orthorhombic intermetallic Mn3Fe3Co2 [Pmm2, No. 25], 1/1 superlattice / PET-OMat-S (machine-learned potential) / volume 10.3 Å³/atom
trigonal sodium strontium selenide Na2SrSe2 [P-3m1, No. 164] / PBEsol / electron effective mass 0.21 m_e